Crystal & Symmetry & Case & Functional & Result \\
\hline
Mo & Im-3m & ordered alloy with Ti on 1 of 16 Mo sites, neutral Mo15Ti cell of symmetry Pm-3m & PBEsol & mean lattice parameter ⟨a⟩ (host-cell basis) 3.129 Å \\
InP (indium phosphide) & F-43m & ordered substitutional alloy with Te occupying 1/8 of the P sites, F-43m In8P7Te simulation cell, zero net charge & RPBE & mean lattice parameter ⟨a⟩ (host-cell basis) 6.151 Å \\
W (tungsten) & Im-3m & ordered substitutional alloy with S occupying 1/16 of the W sites, P4mm W15S simulation cell, zero net charge & r²SCAN & mean lattice parameter ⟨a⟩ (host-cell basis) 3.167 Å; mean b lattice parameter, host cell 3.164 Å; mean c lattice constant per host cell 3.164 Å \\
Cu & Fm-3m & ordered alloy with Pt on 1 of 16 Cu sites, neutral Cu15Pt cell of symmetry Im-3m & PBEsol & mean lattice parameter ⟨a⟩ (host-cell basis) 3.591 Å \\